Computed values

| compound | symmetry | case | functional | remark | isotropic HFC of ⁸⁷Sr [MHz] | b(⁸⁷Sr) (hyperfine convention A∥ = a + 2b) [MHz] |
|---|---|---|---|---|---|---|
| baddeleyite (ZrO2) | - | vacancy–Sr complex (V_O–Sr_Zr), charge +1, spin 1/2, on the O site with 3 Zr at a mean 2.09 Å, about C1 symmetry, nucleus: Sr with 7 O at 2.29 to 3.01 Å, part of the defect, 4.24 Å from the atom with the most spin | PBEsol on HSE06 geometries | this charge is never the stable one; the isotropic part lacks core polarization | -2.12 | -2.31 |
| ordered Hf0.5Zr0.5O2 | Pc | Sr–Sc complex (Sr_Hf–Sc_Hf), polar orthorhombic phase, Hf and Zr in alternate (001) planes, charge 0, spin 1/2, about C1 symmetry, nucleus: Sr with 8 O at 2.32 to 3.12 Å, part of the defect, 2.32 Å from the atom with the most spin | DD-PBE0 on HSE06 geometries | a lower, rearranged state exists; the isotropic part lacks core polarization | -19.1 | -7.51 |
| monoclinic HfO2 | P21/c | Sr–Sn complex (Sr_Hf–Sn_Hf), charge -1, spin 1/2, about C1 symmetry, nucleus: Sr with 7 O at 2.27 to 2.52 Å, part of the defect, 4.45 Å from the atom with the most spin | DD-PBE0 on HSE06 geometries | this charge is never the stable one; the isotropic part lacks core polarization | -11.8 | -3.51 |
| tetragonal SrTiO3 | - | Ru substituting for Ti (Ru_Ti), charge 0, spin 1, about C1 symmetry, nucleus: Sr with 12 O at 2.65 to 2.87 Å, 3.39 Å from the atom with the most spin | DD-PBE0 on HSE06 geometries | some of the distortion may be the host's own; the isotropic part lacks core polarization | -0.44 | -0.12 |